Relaxed structures from a DFT study of an O vacancy holding one H in amorphous In-Sn oxide (In:Sn = 5:1)

They can include metastable forms and reference structures, such as a clean host or a free molecule. Learned potentials proposed many of the starting structures, and made any amorphous part.

A periodic cell (HIn50O94Sn10, charge -1), relaxed in HSE06:
155
Lattice="12.6684 0 0 0 12.6684 0 0 0 12.6684" pbc="T T T"
In 7.942 3.804 0.081
O 6.67 5.489 0.132
Sn 10 11.138 0.079
O 3.777 6.842 0.298
In 7.596 7.425 0.342
In 3 11.646 0.378
O 6.367 12.551 0.547
O 3.657 9.625 0.58
In 1.46 5.786 0.665
O 9.058 9.429 0.731
O 0.834 1.781 1.14
In 4.641 5.023 1.064
O 12.132 4.763 1.154
O 6.2 8.805 1.176
In 7.113 10.7 1.258
O 11.499 8.162 1.36
In 5.14 1.298 1.452
O 1.564 7.725 1.549
In 0.471 9.621 1.536
O 9.088 6.538 1.567
O 11.354 10.807 1.628
O 8.837 11.823 1.6
O 5.74 3.3 1.677
In 12.32 0.158 1.765
O 2.643 4.604 1.821
O 1.442 11.559 1.796
In 4.339 8.047 1.928
In 10.618 3.364 2.028
O 8.425 2.985 2.081
O 4.02 12.377 2.14
O 10.681 1.35 2.313
In 11.283 6.374 2.328
In 1.386 3.179 2.53
In 10.149 9.334 2.734
In 8.77 0.774 2.795
O 4.92 6.217 2.809
O 6.677 1.188 3.201
O 6.556 10.99 3.301
O 2.811 2.019 3.394
Sn 6.881 3.255 3.398
O 8.163 8.714 3.352
O 10.28 4.87 3.536
O 0.369 5.939 3.534
In 2.464 12.601 3.52
In 8.596 6.642 3.639
O 0.285 9.265 3.582
In 1.511 7.628 3.718
O 3.391 8.585 3.669
O 0.302 0.178 3.827
O 12.435 3.091 3.866
O 10.47 7.606 3.997
O 7.252 5.155 4.072
O 10.631 10.647 4.267
O 5.261 3.441 4.535
In 5.754 12.466 4.494
Sn 6.901 9.537 4.58
In 5.135 5.561 4.731
In 0.026 10.919 4.732
O 9.108 0.169 4.8
In 11.901 4.85 4.866
O 8.149 2.879 5.014
O 6.011 7.85 5.11
O 2.091 11.099 5.076
O 3.956 0.416 5.202
In 12.399 1.545 5.337
In 3.495 2.601 5.267
In 3.953 8.742 5.6
O 5.306 10.45 5.653
O 1.849 7.481 5.782
O 3.387 4.839 5.91
Sn 9.807 11.219 5.933
H 11.642 6.466 6.028
O 8.514 6.762 5.967
O 1.628 2.02 6.101
O 7.997 10.22 6.112
In 8.088 4.617 6.191
O 11.872 12.21 6.249
O 6.755 0.231 6.303
Sn 8.613 1.414 6.29
O 10.584 2.327 6.311
In 10.368 7.674 6.321
O 6.161 5.264 6.671
In 3.115 11.783 6.698
O 12.625 4.499 6.783
O 10.688 9.672 6.861
In 1.749 5.732 6.97
O 4.479 7.295 7.035
In 6.685 7.312 7.152
Sn 1.066 8.877 7.288
O 4.141 2.494 7.358
O 3.034 9.625 7.388
O 9.389 12.538 7.402
In 6.438 10.965 7.518
O 7.453 2.402 7.642
O 9.38 4.409 7.783
In 4.543 4.571 7.833
In 5.704 1.227 7.891
Sn 11.21 3.443 7.923
In 1.966 2.356 8.147
O 4.614 12.027 8.083
O 12.544 1.956 8.232
In 12.516 12.483 8.199
O 1.966 0.027 8.261
O 1.901 7.366 8.437
O 6.053 9.099 8.417
O 2.411 4.456 8.537
O 10.518 7.515 8.509
Sn 3.848 8.091 8.718
O 7.543 6.818 8.97
In 10.918 9.464 9.023
O 0.149 10.408 9.056
O 7.169 12.268 9.104
O 9 10.235 9.194
O 5.768 3.85 9.44
O 4.35 6.224 9.446
Sn 9.152 12.269 9.408
O 9.39 1.691 9.647
In 7.876 3.103 9.556
O 11.225 4.453 9.573
In 9.679 6.024 9.731
O 11.159 12.319 9.737
In 3.361 12.603 9.91
O 5.256 1.068 9.969
In 7.607 8.812 9.988
O 2.866 2.137 10.075
O 3.558 9.011 10.396
In 2.628 5.307 10.476
In 6.204 5.782 10.572
O 8.219 4.765 10.688
Sn 4.82 2.706 11.002
O 12.337 2.333 11.143
In 0.052 11.239 11.059
O 8.829 7.639 11.23
In 6.501 12.436 11.183
O 6.184 7.765 11.25
O 10.962 9.897 11.318
In 10.554 1.44 11.395
O 11.064 6.216 11.42
O 1.41 6.702 11.396
O 4.393 11.554 11.385
O 1.761 12.514 11.4
O 6.84 2.457 11.536
O 6.98 10.374 11.482
O 8.959 12.393 11.462
In 11.884 4.331 11.595
O 4.332 4.528 11.604
In 5.126 9.5 11.747
O 1.42 4.177 11.8
In 1.606 2.027 11.876
In 2.397 8.328 12.054
In 10.586 8.008 12.215
O 1.048 9.874 12.226
O 11.519 12.502 12.421
O 3.849 1.766 12.518
O 10.013 3.208 12.561

A periodic cell (In50O95Sn10), relaxed in r2SCAN:
155
Lattice="12.6684 0 0 0 12.6684 0 0 0 12.6684" pbc="T T T"
O 9.273 9.009 0.016
O 6.571 5.653 0.144
O 9.914 3.374 0.183
O 4.193 7.145 0.262
In 2.899 11.582 0.299
In 7.804 3.954 0.406
Sn 9.572 10.95 0.423
In 7.558 7.622 0.543
O 4.211 9.854 0.682
O 6.508 0.472 0.923
O 0.808 1.63 1.123
O 12.3 4.533 1.113
In 4.611 5.183 1.081
In 1.266 5.945 1.116
In 10.71 5.894 1.252
O 11.693 7.771 1.282
In 5.961 11.131 1.416
O 2.637 4.463 1.472
In 0.525 9.563 1.519
O 8.741 6.269 1.588
In 4.824 1.612 1.696
O 1.914 7.935 1.67
O 11.204 10.449 1.662
In 12.289 0.006 1.762
O 10.387 0.995 1.808
O 5.808 3.484 1.797
O 1.419 11.488 1.918
O 6.506 8.715 1.977
O 8.368 11.257 2.011
O 4.022 12.351 1.954
In 4.387 8.204 2.088
In 10.591 3.034 2.238
O 8.396 2.815 2.325
In 1.416 3.113 2.411
In 8.379 0.597 2.621
O 4.479 6.276 2.919
In 10.833 8.906 3.122
O 3.016 2 3.194
O 10.325 4.891 3.223
O 0.97 5.811 3.374
O 5.761 10.755 3.438
O 6.513 1.177 3.532
O 8.874 8.398 3.533
In 2.576 12.542 3.516
Sn 6.865 3.246 3.611
O 0.253 9.256 3.615
O 12.308 3.1 3.68
O 0.341 0.325 3.769
In 8.816 6.317 3.795
Sn 7.21 9.411 3.813
O 7.111 5.232 3.942
In 1.632 7.696 3.874
O 3.392 8.764 3.854
O 10.778 10.643 4.334
In 12.018 5.165 4.447
O 11.041 7.127 4.476
O 5.192 3.546 4.637
O 9.264 0.448 4.736
In 5.12 5.674 4.752
In 0.075 11.098 4.762
O 6.217 8.059 4.942
In 5.956 12.275 4.873
O 7.832 10.791 5.129
O 2.087 11.154 5.116
O 3.984 0.421 5.199
In 3.545 2.536 5.239
O 8.139 3.079 5.231
In 12.381 1.689 5.309
In 4.302 8.992 5.617
Sn 9.652 11.339 5.785
O 1.363 7.598 5.944
O 1.603 2.371 5.995
O 3.415 5.154 6.026
O 8.725 6.592 6.029
O 5.146 10.754 6.189
O 11.883 12.448 6.185
Sn 8.709 1.515 6.375
O 10.619 2.485 6.382
In 10.457 7.755 6.352
O 12.427 4.875 6.514
O 6.89 0.411 6.554
In 8.005 4.579 6.657
O 6.151 5.433 6.675
In 3.214 11.763 6.769
O 10.292 9.765 6.87
In 1.662 5.771 6.994
In 6.899 7.489 6.989
O 4.744 7.633 7.111
O 4.183 2.635 7.349
O 2.928 9.632 7.455
O 9.424 12.563 7.467
Sn 1.055 8.753 7.581
O 7.681 9.304 7.642
O 7.619 2.606 7.833
O 11.91 7.821 7.823
Sn 11.385 3.682 7.86
In 4.536 4.763 7.892
In 6.381 10.943 7.925
In 5.76 1.421 8
O 9.564 4.59 7.976
In 2.081 2.44 8.117
In 12.572 12.64 8.113
O 2.002 0.189 8.199
O 12.639 2.159 8.249
O 0.217 10.433 8.175
O 4.629 12.254 8.254
O 2.384 4.539 8.558
O 2.024 7.32 8.604
Sn 3.928 8.263 8.814
O 7.476 6.682 8.939
In 10.986 9.543 8.898
O 5.617 9.44 9.272
O 7.263 12.255 9.401
O 5.756 3.951 9.502
O 11.566 4.732 9.542
O 4.37 6.38 9.548
Sn 9.267 12.335 9.562
In 9.664 5.803 9.739
In 7.906 8.706 9.69
O 11.346 12.118 9.668
O 9.273 10.363 9.823
In 3.437 0.061 9.929
In 7.8 3.008 9.897
O 9.88 7.832 9.89
O 9.406 1.657 10.026
O 5.45 1.257 10.087
O 2.947 2.157 10.062
In 2.537 5.446 10.523
O 3.366 9.11 10.518
In 6.215 5.902 10.64
O 12.036 9.401 10.722
O 8.23 4.784 10.85
Sn 4.749 2.847 11.073
In 0.065 11.279 11.148
O 12.124 2.138 11.341
O 6.727 7.983 11.324
O 1.728 12.556 11.323
In 5.252 9.7 11.365
In 6.624 0.062 11.499
O 1.36 4.054 11.479
In 11.963 4.2 11.549
O 4.452 11.764 11.454
O 4.27 4.684 11.634
In 1.565 2.019 11.843
O 6.794 2.598 11.764
O 10.767 6.005 11.807
O 1.356 6.691 11.775
In 10.972 8.075 11.804
O 8.905 12.448 11.816
In 10.363 1.386 12.008
In 2.581 8.286 12.21
O 6.857 10.7 12.223
O 1.411 10.048 12.369
O 11.38 12.123 12.51
O 3.749 1.906 12.574

A periodic cell (HIn50O94Sn10, charge +1), relaxed in r2SCAN:
155
Lattice="12.6684 0 0 0 12.6684 0 0 0 12.6684" pbc="T T T"
O 6.377 5.672 0.13
Sn 10.079 11.135 0.11
In 7.941 4.231 0.236
In 7.502 7.521 0.162
O 3.557 6.879 0.318
In 1.711 5.683 0.548
O 3.626 9.653 0.492
In 3.152 11.747 0.496
O 6.547 12.612 0.548
O 9.013 9.401 0.71
O 6.137 8.869 1.003
O 12.366 4.741 1.136
In 4.651 5.023 1.202
O 8.824 6.246 1.161
In 7.163 10.696 1.226
O 1.08 1.772 1.33
In 5.387 1.392 1.44
O 11.35 8.148 1.434
O 10.619 1.335 1.529
In 12.441 0.136 1.63
O 5.933 3.412 1.715
O 1.192 7.358 1.71
In 0.505 9.56 1.684
O 11.431 10.805 1.652
O 8.936 11.715 1.72
O 2.733 4.458 1.845
In 10.658 3.422 1.866
In 4.376 8.161 1.89
O 1.555 11.506 1.853
O 8.546 2.979 2.15
O 4.075 12.64 2.258
In 11.839 6.45 2.447
In 8.869 0.816 2.709
In 1.148 3.441 2.676
In 10.088 9.383 2.736
O 4.799 6.342 2.851
O 10.355 5.058 3.124
O 8.15 8.627 3.246
O 6.542 10.949 3.243
O 6.779 1.236 3.262
In 8.761 6.532 3.295
Sn 7.038 3.328 3.498
In 2.41 0.102 3.553
O 3.384 8.752 3.563
O 0.215 0.081 3.737
O 11.941 2.938 3.717
O 0.382 9.073 3.685
In 1.72 7.392 3.754
O 0.501 5.535 3.866
O 2.119 2.224 4.023
O 7.31 5.284 3.975
O 10.523 7.595 3.968
O 10.685 10.613 4.26
O 5.37 3.568 4.541
In 5.729 12.456 4.452
Sn 6.929 9.502 4.558
O 9.386 0.371 4.747
In 0.098 10.826 4.713
In 5.334 5.768 4.768
In 11.394 4.632 4.921
O 3.942 0.541 5.145
O 8.284 3.085 5.144
O 2.172 11.118 5.071
In 12.364 1.493 5.191
O 6.411 7.717 5.229
In 3.654 2.726 5.263
In 3.495 9.188 5.582
O 5.35 10.469 5.592
O 2.048 7.529 5.721
O 3.515 4.912 5.862
O 9.831 5.729 5.921
Sn 9.902 11.267 5.923
O 8.049 10.396 5.995
In 10.839 7.635 6.115
H 12.468 7.018 6.234
O 11.864 12.143 6.196
O 6.825 0.41 6.268
Sn 8.716 1.506 6.29
O 1.335 1.271 6.515
O 10.706 2.504 6.457
O 0.01 4.41 6.575
In 8.222 4.631 6.622
In 1.671 5.743 6.679
O 6.296 5.431 6.814
O 10.79 9.625 6.802
In 2.926 12.026 6.802
O 4.352 7.639 6.971
O 4.143 2.504 7.335
In 6.392 7.6 7.327
In 6.466 11.15 7.438
O 9.511 12.652 7.399
O 2.866 9.889 7.465
O 7.636 2.595 7.735
In 4.553 4.637 7.785
In 12.56 0.227 8.013
In 5.824 1.377 7.96
O 4.626 12.236 8.024
Sn 11.479 3.682 8.05
In 2.051 2.333 8.244
O 2.416 4.391 8.321
O 9.6 4.398 8.463
O 1.637 6.99 8.475
O 8.035 7.295 8.478
Sn 3.272 8.226 8.528
O 6.157 9.406 8.472
O 10.918 7.422 8.606
O 1.891 12.549 8.607
O 12.604 2.189 8.696
In 10.978 9.601 8.906
O 9.083 10.374 9.09
O 7.314 12.45 9.091
O 4.232 6.294 9.303
O 5.718 3.854 9.433
O 12.32 4.946 9.428
O 11.452 11.8 9.379
Sn 9.328 12.364 9.426
In 9.427 6.245 9.656
Sn 12.633 7.061 9.663
O 0.182 9.128 9.675
O 9.61 1.711 9.848
In 8.024 3.15 9.776
In 7.689 9.012 9.88
O 5.347 1.114 10.038
In 3.447 12.595 9.996
O 2.908 2.148 10.177
In 2.591 5.187 10.238
O 3.453 9.041 10.308
O 7.996 5.045 10.677
In 5.867 5.768 10.675
O 6.199 7.808 11.017
In 0.142 11.045 11.034
Sn 4.872 2.75 11.058
O 8.853 7.731 11.118
O 11.275 6.437 11.195
O 1.376 6.725 11.157
In 6.627 12.457 11.163
O 10.876 9.931 11.35
O 4.529 11.591 11.448
O 12.277 2.368 11.472
O 7.044 10.395 11.466
O 1.836 12.426 11.533
O 9.05 12.42 11.505
O 6.925 2.678 11.648
In 11.962 4.4 11.58
O 4.236 4.578 11.602
In 5.123 9.534 11.577
O 1.492 4.192 11.723
In 10.461 1.516 11.85
In 1.646 2.009 11.987
In 2.38 8.372 11.959
In 10.516 8.074 12.269
O 11.661 12.405 12.275
O 9.972 3.588 12.44
O 0.862 9.633 12.354
O 3.964 1.785 12.592

A periodic cell (HIn50O94Sn10, charge +1), relaxed in HSE06:
155
Lattice="12.6684 0 0 0 12.6684 0 0 0 12.6684" pbc="T T T"
O 6.38 5.635 0.117
Sn 10.065 11.153 0.138
In 7.955 4.228 0.213
In 7.469 7.504 0.161
O 3.545 6.87 0.339
O 3.645 9.632 0.487
In 3.105 11.707 0.472
O 6.495 12.576 0.52
In 1.706 5.689 0.556
O 9.002 9.434 0.736
O 6.146 8.857 1.03
O 12.366 4.749 1.119
In 4.653 5 1.203
O 8.793 6.253 1.164
In 7.149 10.698 1.241
O 1.062 1.78 1.288
In 5.365 1.366 1.429
O 11.335 8.161 1.416
In 12.442 0.15 1.639
O 10.632 1.352 1.575
O 5.901 3.377 1.744
O 1.179 7.381 1.698
In 0.467 9.573 1.662
O 11.408 10.824 1.675
O 8.902 11.764 1.706
In 10.664 3.427 1.873
O 2.723 4.482 1.851
In 4.38 8.137 1.897
O 1.528 11.512 1.857
O 8.543 2.982 2.164
O 4.032 12.626 2.196
In 11.836 6.455 2.396
In 1.187 3.39 2.65
In 8.881 0.83 2.736
In 10.084 9.379 2.746
O 4.874 6.323 2.83
O 10.371 5.065 3.102
O 6.782 1.221 3.262
In 8.765 6.522 3.28
O 8.165 8.617 3.294
O 6.537 10.934 3.262
Sn 7.037 3.313 3.498
In 2.434 0.092 3.554
O 3.399 8.699 3.583
O 0.22 0.128 3.742
O 12.005 2.986 3.738
O 0.381 9.128 3.667
In 1.667 7.446 3.766
O 2.242 2.211 3.944
O 0.478 5.616 3.852
O 10.527 7.589 3.936
O 7.35 5.261 4.008
O 10.684 10.605 4.276
In 5.775 12.449 4.484
O 5.393 3.571 4.557
Sn 6.932 9.496 4.574
In 0.097 10.878 4.685
O 9.39 0.376 4.769
In 5.358 5.753 4.758
In 11.449 4.713 4.891
O 3.978 0.519 5.143
O 2.165 11.141 5.069
In 12.314 1.508 5.204
O 8.265 3.051 5.164
O 6.377 7.729 5.244
In 3.687 2.709 5.263
In 3.527 9.14 5.594
O 5.356 10.454 5.605
O 2.059 7.508 5.723
O 3.539 4.902 5.875
O 9.85 5.743 5.895
Sn 9.9 11.269 5.929
O 8.046 10.413 5.987
In 10.841 7.658 6.068
H 12.472 7.091 6.212
O 11.862 12.14 6.205
O 6.837 0.397 6.288
Sn 8.723 1.497 6.322
O 1.303 1.349 6.481
O 10.703 2.475 6.48
O 12.661 4.472 6.584
In 8.239 4.639 6.569
In 1.705 5.737 6.694
O 6.318 5.426 6.813
O 10.739 9.614 6.809
In 2.97 11.989 6.79
O 4.352 7.632 7.009
O 4.155 2.501 7.329
In 6.39 7.59 7.335
In 6.472 11.143 7.447
O 9.5 12.629 7.415
O 2.876 9.868 7.454
O 7.63 2.559 7.755
In 4.567 4.63 7.785
In 12.569 0.244 8.005
In 5.821 1.365 7.962
Sn 11.478 3.696 8.035
O 4.641 12.228 8.024
In 2.049 2.341 8.222
O 2.423 4.389 8.329
O 9.599 4.401 8.421
O 1.615 6.994 8.475
O 8.013 7.291 8.501
Sn 3.246 8.21 8.533
O 6.191 9.399 8.46
O 1.92 12.592 8.543
O 10.913 7.419 8.633
O 12.6 2.205 8.678
In 10.989 9.592 8.888
O 7.319 12.415 9.111
O 9.114 10.358 9.154
O 4.228 6.27 9.303
O 5.715 3.856 9.435
O 12.281 4.95 9.438
O 11.475 11.802 9.374
Sn 9.327 12.348 9.446
In 9.419 6.246 9.641
Sn 12.62 7.053 9.679
O 0.152 9.113 9.705
In 8.026 3.143 9.766
O 9.592 1.693 9.866
In 7.685 9.002 9.888
O 5.349 1.116 10.036
In 3.429 12.623 9.988
O 2.903 2.147 10.159
In 2.602 5.181 10.246
O 3.451 8.989 10.311
O 8.012 5.033 10.657
In 5.867 5.754 10.67
O 6.184 7.788 11.029
Sn 4.888 2.752 11.054
O 8.832 7.719 11.133
In 0.108 11.054 11.052
In 6.588 12.415 11.147
O 11.281 6.45 11.219
O 1.385 6.724 11.151
O 10.889 9.949 11.41
O 4.482 11.569 11.411
O 12.267 2.385 11.464
O 7.012 10.37 11.455
O 1.816 12.44 11.511
O 9.06 12.411 11.512
O 6.926 2.705 11.636
In 11.965 4.409 11.582
O 4.239 4.572 11.596
In 5.107 9.52 11.568
O 1.492 4.202 11.724
In 10.466 1.52 11.845
In 1.636 2.017 11.957
In 2.376 8.361 11.972
In 10.485 8.088 12.263
O 11.647 12.421 12.302
O 0.931 9.7 12.362
O 9.973 3.575 12.46
O 3.975 1.809 12.572

A periodic cell (HIn50O94Sn10, charge +1), relaxed in r2SCAN:
155
Lattice="12.6684 0 0 0 12.6684 0 0 0 12.6684" pbc="T T T"
Sn 10.11 11.056 0.03
O 6.677 5.62 0.115
In 7.875 3.901 0.178
In 7.645 7.514 0.346
In 3.029 11.665 0.487
O 6.617 0.023 0.635
O 3.629 9.568 0.583
O 12.151 7.713 0.735
O 9.262 9.204 0.658
In 1.557 5.782 0.877
O 12.148 4.699 1.024
In 4.717 5.013 1.006
O 6.131 8.793 1.185
In 7.037 10.692 1.244
O 1.064 1.69 1.308
In 5.295 1.395 1.447
O 9.159 6.51 1.443
In 0.595 9.518 1.543
O 10.561 1.184 1.604
O 5.998 3.403 1.597
O 11.457 10.65 1.566
In 12.412 0.052 1.698
O 8.924 11.502 1.735
O 2.823 4.378 1.758
O 1.907 7.71 1.753
O 1.528 11.474 1.919
In 10.617 3.288 1.981
In 11.256 6.389 2.03
In 4.084 8.063 1.972
O 8.512 2.907 2.194
O 3.992 12.635 2.211
In 8.717 0.7 2.646
In 1.281 3.307 2.582
O 4.944 6.325 2.615
In 10.034 9.537 2.72
O 0.629 5.584 3.126
O 6.664 1.283 3.274
O 10.302 4.967 3.333
O 6.481 11.009 3.267
O 8.215 8.699 3.378
Sn 6.963 3.372 3.478
In 2.399 0.044 3.594
O 12.061 2.943 3.574
O 0.486 9.197 3.556
In 8.796 6.641 3.651
O 10.758 7.723 3.674
O 0.238 0.038 3.827
In 1.361 7.39 3.894
O 7.262 5.314 4.038
O 3.375 8.01 4.092
O 1.962 2.202 4.19
O 5.176 3.703 4.34
O 10.698 10.663 4.283
In 5.681 12.508 4.505
In 11.909 4.851 4.614
Sn 6.914 9.572 4.581
O 9.156 0.342 4.718
In 5.164 5.891 4.656
In 0.099 10.735 4.898
O 3.895 0.613 5.121
O 2.25 11.086 5.097
In 12.545 1.605 5.205
O 8.127 3.105 5.169
O 6.343 7.777 5.194
In 3.613 2.768 5.274
O 0.119 6.578 5.597
In 3.574 9.346 5.62
O 5.326 10.524 5.612
O 9.469 6.386 5.74
O 3.301 4.97 5.901
Sn 9.836 11.36 5.894
In 11.043 7.878 5.971
O 7.958 10.497 6.005
H 0.033 9.181 6.054
O 0.159 3.796 6.199
O 11.816 12.24 6.23
O 6.691 0.411 6.318
Sn 8.619 1.519 6.291
In 8.171 4.851 6.344
O 10.607 2.318 6.405
O 6.162 5.461 6.671
O 1.454 1.115 6.785
O 10.45 9.694 6.849
In 1.466 5.494 6.935
O 4.232 7.653 6.884
In 2.713 11.996 6.96
O 4.065 2.612 7.337
In 6.301 7.579 7.287
O 9.343 12.632 7.41
O 2.869 9.895 7.489
In 6.436 11.173 7.49
O 7.539 2.498 7.739
Sn 11.399 3.644 7.732
In 4.512 4.729 7.804
In 5.689 1.404 7.957
In 12.459 0.291 8.074
O 9.566 4.473 8.106
O 1.628 7.245 8.098
O 4.451 12.268 8.065
In 2.001 2.517 8.329
O 10.838 7.488 8.38
O 12.48 5.212 8.45
O 6.156 9.363 8.453
O 2.497 4.518 8.611
Sn 3.322 8.243 8.554
O 12.543 2.308 8.66
O 7.536 6.934 8.815
In 10.884 9.648 8.884
O 1.533 12.075 8.954
O 8.965 10.322 9.225
O 7.223 12.397 9.166
O 4.347 6.409 9.308
Sn 12.645 7.101 9.325
O 5.751 3.834 9.358
O 11.298 11.846 9.373
Sn 9.237 12.338 9.436
In 9.431 6.194 9.488
O 0.105 9.137 9.548
In 8.028 3.058 9.666
O 9.617 1.671 9.836
O 5.256 1.043 10.028
In 7.604 8.956 9.992
In 3.353 12.556 10.04
O 2.879 2.123 10.16
O 3.49 9.057 10.337
In 6.194 5.828 10.511
O 8.181 4.862 10.631
In 2.826 5.412 10.589
O 11.265 6.188 10.784
O 1.295 6.84 10.83
In 0.248 11.175 10.819
Sn 4.904 2.729 10.974
O 8.917 7.632 11.066
O 6.248 7.813 11.221
In 6.582 12.482 11.236
O 10.972 9.932 11.262
O 12.308 2.394 11.401
O 6.94 2.471 11.525
O 4.494 11.564 11.526
O 9.046 12.393 11.536
In 11.958 4.385 11.626
O 4.539 4.584 11.554
O 7.018 10.404 11.625
O 1.859 12.59 11.623
In 5.097 9.485 11.716
In 10.508 1.461 11.828
O 1.489 4.335 11.839
In 2.277 8.34 11.898
In 1.687 2.085 12.011
In 10.677 8.019 12.033
O 1.139 9.971 12.247
O 11.688 12.377 12.274
O 9.934 3.433 12.53
O 3.968 1.923 12.574
O 3.395 6.643 12.583

A periodic cell (HIn50O94Sn10, charge +1), relaxed in HSE06:
155
Lattice="12.6684 0 0 0 12.6684 0 0 0 12.6684" pbc="T T T"
O 6.704 5.594 0.139
Sn 10.092 11.097 0.06
In 7.868 3.87 0.213
In 7.642 7.508 0.345
In 3.004 11.641 0.457
O 3.646 9.553 0.571
O 6.522 12.627 0.58
O 12.091 7.781 0.732
O 9.246 9.25 0.667
In 1.587 5.759 0.934
O 12.125 4.746 1.009
In 4.739 5.008 1.018
O 6.144 8.781 1.193
O 1.043 1.701 1.264
In 7.026 10.684 1.252
In 5.29 1.374 1.427
O 9.149 6.551 1.473
In 0.561 9.55 1.514
O 5.999 3.377 1.62
O 11.434 10.694 1.579
In 12.418 0.072 1.716
O 10.592 1.205 1.696
O 1.884 7.745 1.702
O 8.886 11.552 1.733
O 2.852 4.348 1.775
O 1.514 11.481 1.902
In 10.642 3.307 1.985
In 11.243 6.423 2.006
In 4.068 8.077 1.984
O 3.941 12.649 2.139
O 8.533 2.921 2.232
In 1.352 3.238 2.572
O 4.886 6.325 2.639
In 8.777 0.714 2.707
In 10.037 9.544 2.727
O 0.667 5.655 3.077
O 6.699 1.261 3.256
O 10.354 4.985 3.335
O 6.452 10.976 3.278
O 8.235 8.707 3.415
Sn 6.98 3.344 3.493
O 0.461 9.247 3.521
In 2.436 0.007 3.604
O 12.132 2.967 3.552
In 8.811 6.648 3.648
O 10.769 7.739 3.665
O 0.278 0.057 3.838
In 1.337 7.462 3.871
O 7.29 5.295 4.02
O 3.322 8.124 4.058
O 1.992 2.192 4.21
O 10.682 10.699 4.278
O 5.205 3.696 4.35
In 5.747 12.503 4.527
In 12.002 4.87 4.551
Sn 6.923 9.564 4.597
In 5.226 5.859 4.652
O 9.141 0.35 4.768
In 0.087 10.755 4.886
O 3.958 0.631 5.031
O 2.246 11.101 5.139
In 12.601 1.626 5.202
O 8.099 3.095 5.221
O 6.324 7.783 5.201
In 3.65 2.752 5.271
O 0.144 6.582 5.571
In 3.596 9.355 5.644
O 5.344 10.515 5.633
O 9.427 6.443 5.727
O 3.314 4.956 5.919
Sn 9.839 11.364 5.907
In 11.041 7.872 5.95
H 0.025 9.169 6.014
O 7.962 10.51 5.999
O 0.157 3.806 6.172
O 11.819 12.234 6.237
O 6.695 0.398 6.348
Sn 8.635 1.523 6.343
In 8.192 4.877 6.324
O 10.617 2.304 6.415
O 6.177 5.457 6.671
O 1.46 1.113 6.797
O 10.452 9.689 6.832
In 1.478 5.493 6.929
O 4.235 7.661 6.897
In 2.647 11.947 7.027
O 4.075 2.608 7.327
In 6.295 7.572 7.292
O 9.348 12.616 7.435
O 2.865 9.862 7.509
In 6.438 11.161 7.491
Sn 11.406 3.657 7.696
O 7.536 2.437 7.794
In 4.511 4.72 7.803
In 5.669 1.388 7.957
O 9.585 4.492 8.05
In 12.43 0.307 8.074
O 1.614 7.237 8.089
O 4.407 12.279 8.066
In 2 2.521 8.319
O 12.482 5.213 8.418
O 10.837 7.475 8.368
O 6.186 9.356 8.442
O 12.538 2.32 8.626
O 2.495 4.508 8.615
Sn 3.304 8.204 8.559
O 7.544 6.946 8.808
In 10.892 9.64 8.851
O 1.501 12.077 8.954
O 7.218 12.334 9.18
O 4.345 6.383 9.298
Sn 12.635 7.082 9.317
O 8.996 10.293 9.264
O 5.734 3.833 9.363
O 11.296 11.847 9.375
In 9.43 6.193 9.471
Sn 9.227 12.308 9.461
O 0.054 9.1 9.58
In 8.011 3.035 9.696
O 9.59 1.646 9.848
O 5.264 1.049 10.026
In 7.603 8.935 9.989
In 3.327 12.575 10.036
O 2.872 2.111 10.144
O 3.487 8.965 10.35
In 6.202 5.805 10.509
O 8.183 4.861 10.588
In 2.836 5.407 10.606
O 11.269 6.189 10.766
O 1.305 6.829 10.804
In 0.208 11.19 10.849
Sn 4.914 2.731 10.975
O 8.922 7.628 11.072
O 6.255 7.776 11.225
In 6.514 12.401 11.203
O 10.985 9.992 11.308
O 12.299 2.441 11.376
O 6.928 2.509 11.537
O 4.441 11.518 11.466
O 9.038 12.387 11.541
In 11.994 4.424 11.628
O 4.554 4.585 11.562
O 6.979 10.358 11.605
O 1.838 12.599 11.613
In 5.082 9.44 11.701
In 10.515 1.486 11.796
O 1.504 4.338 11.865
In 2.255 8.31 11.922
In 1.675 2.088 11.983
In 10.663 8.078 12.008
O 1.163 9.982 12.231
O 11.663 12.427 12.299
O 3.974 1.936 12.554
O 9.911 3.402 12.558
O 3.38 6.615 12.604
